Simulation summary

crystal	symmetry	system	method	remark	result
Be2Zn3SSe4	I-4m2, tetragonal	(100) facet, 7.6 Å film	HSE06	-	mean distance to the nearest neighbour 2.267 Å; distance between the film's outermost nuclei 6.516 Å; shortest distance between two atoms 2.039 Å
Ir3Co4	R-3m	(11-20) surface, 6.6 Å film	r2SCAN	-	mean distance to the nearest neighbour 2.419 Å; distance between the film's outermost nuclei 5.147 Å; shortest distance between two atoms 2.333 Å
Sr2GaNbO6	I4/m, tetragonal	(100) facet, 5.5 Å film	r2SCAN	-	mean distance to the nearest neighbour 1.986 Å; distance between the film's outermost nuclei 4.971 Å; shortest distance between two atoms 1.809 Å
Ni3AgAl4	P4/mmm, tetragonal	(110) facet, 4.1 Å film	r2SCAN	-	mean distance to the nearest neighbour 2.472 Å; distance between the film's outermost nuclei 2.245 Å; shortest distance between two atoms 2.390 Å
Pt4Cu	I4/m, tetragonal	(101) facet, 9.8 Å film	r2SCAN	-	mean distance to the nearest neighbour 2.610 Å; distance between the film's outermost nuclei 8.768 Å; shortest distance between two atoms 2.546 Å
Ag2V3S6Se	P-62m	(10-10) surface, 14.1 Å film	r2SCAN	-	mean distance to the nearest neighbour 2.347 Å; distance between the film's outermost nuclei 12.95 Å; shortest distance between two atoms 2.179 Å
Sc2N	R-3m, rhombohedral	(11-20) facet, 8.0 Å film	r2SCAN	-	mean distance to the nearest neighbour 2.113 Å; distance between the film's outermost nuclei 6.530 Å; shortest distance between two atoms 2.004 Å
LaCoAl	P21/c	(010) surface, 8.8 Å film	r2SCAN	-	mean distance to the nearest neighbour 2.364 Å; distance between the film's outermost nuclei 7.490 Å; shortest distance between two atoms 2.281 Å
Ge2SSe	Pmc2_1, orthorhombic	ultrathin sheet, 1 layer	rev-vdW-DF2	-	mean distance to the nearest neighbour 2.468 Å; height between the outermost atoms 2.504 Å; lattice constant a 3.831 Å; lattice constant b 4.283 Å
IrCo2Al	-	film with its surfaces parallel to the (110) planes, about 7 Å thick, with Ga for the outermost Al	PBEsol	-	mean distance to the nearest neighbour 2.445 Å; height between the outermost atoms 5.952 Å; distance from a replaced site to the nearest atom of the rest of the film 2.487 Å
Hf2VZn	P4/mmm, tetragonal	(110) facet, 20.8 Å film	PBEsol	doubtful	mean distance to the nearest neighbour 2.754 Å; distance between the film's outermost nuclei 18.58 Å; shortest distance between two atoms 2.628 Å
CaMgGe	Pnma, orthorhombic	(001) facet, 8.3 Å film	HSE06	-	mean distance to the nearest neighbour 2.779 Å; distance between the film's outermost nuclei 7.063 Å; shortest distance between two atoms 2.668 Å
Ca6Sn2O	Fm-3m	(111) surface, 5.6 Å film	r2SCAN	-	mean distance to the nearest neighbour 2.614 Å; distance between the film's outermost nuclei 2.808 Å; shortest distance between two atoms 2.419 Å
V10Mn	C2/m	(001) surface, 14.6 Å film	r2SCAN	-	mean distance to the nearest neighbour 2.425 Å; distance between the film's outermost nuclei 13.58 Å; shortest distance between two atoms 2.142 Å
MgZrPdZn	F-43m, cubic	(110) facet, 13.7 Å film	r2SCAN	-	mean distance to the nearest neighbour 2.747 Å; distance between the film's outermost nuclei 11.62 Å; shortest distance between two atoms 2.644 Å
Sc5Si2Te2	-	film with its surfaces parallel to the (001) planes, about 11 Å thick (on the ordered crystal's own axes), with La for the outermost Sc	PBEsol	-	mean distance to the nearest neighbour 2.737 Å; height between the outermost atoms 10.38 Å; distance from a replaced site to the nearest atom of the rest of the film 2.841 Å
La4Pd2Ag5	P2/m, monoclinic	(100) facet, 22.1 Å film	r2SCAN	-	mean distance to the nearest neighbour 2.865 Å; distance between the film's outermost nuclei 21.82 Å; shortest distance between two atoms 2.694 Å
HfCuZn	P-6m2	(11-20) surface, 6.4 Å film	r2SCAN	-	mean distance to the nearest neighbour 2.553 Å; distance between the film's outermost nuclei 4.585 Å; shortest distance between two atoms 2.404 Å
PtNi2Cu3	R-3m	(0001) surface, 12.5 Å film	r2SCAN	-	mean distance to the nearest neighbour 2.530 Å; distance between the film's outermost nuclei 10.44 Å; shortest distance between two atoms 2.524 Å
Co2GaAl	-	film with its surfaces parallel to the (110) planes, about 8 Å thick, with Mn for the outermost Al	PBEsol	-	mean distance to the nearest neighbour 2.406 Å; height between the outermost atoms 6.402 Å; distance from a replaced site to the nearest atom of the rest of the film 2.438 Å
nickel(II) selenide	R-3m, rhombohedral	ultrathin sheet, 1 layer	r2SCAN+D3(BJ)	-	mean distance to the nearest neighbour 2.304 Å; height between the outermost atoms 3.193 Å; lattice constant a 3.697 Å
YMnAu4	P4/mmm	(110) surface, 7.5 Å film	r2SCAN	-	mean distance to the nearest neighbour 2.841 Å; distance between the film's outermost nuclei 5.363 Å; shortest distance between two atoms 2.756 Å
rhombohedral polonium	-	(10-11) facet, 13.1 Å film	PBEsol	-	mean distance to the nearest neighbour 3.226 Å; distance between the film's outermost nuclei 9.710 Å; shortest distance between two atoms 3.181 Å
Y5InTe4	I4/m, tetragonal	(100) facet, 9.6 Å film	r2SCAN	-	mean distance to the nearest neighbour 2.988 Å; distance between the film's outermost nuclei 9.160 Å; shortest distance between two atoms 2.922 Å